Calculated properties

We ran HSE06 on the (100) face of Pd4Sn intermetallic (Fdd2) (d_slab = 4.8 Å) (remark: doubtful: it includes the strain energy of another functional's geometry) and found that its surface energy is 1.13 J/m2.
We ran r²SCAN+rVV10 on MoCoSi (Pnma) and found that its density of states within about 0.4 eV of the Fermi level is 0.769 states/eV per atom.